Computed values

GGA-PBEsol gives an atomic Cu adsorbate on the (100)-oriented surface of cubic TiN (space group #225) (Cu at the terrace centre of unreconstructed vicinal (501) (terraces 10.5 Å, step line [010]), one Cu every 8.4 Å of step, coordination 1 N + 3 Ti, all of the terrace) (remark: not checked against measurements) an energy relative to its best terrace site of 0.01 eV.

LAK + Landauer transport predicts that the (10-16) TB in TaN (WC structure) (remark: the same calculation in r2SCAN missed its lab check on pure metals' clean boundaries; sensitive to the cell, as the crystal has few channels; may not be converged) has a specific resistance of 384 fΩ m², a mean electron reflection probability of 87.6 % and a Landauer conductance per area of 0.002284 ×10¹⁵ S/m².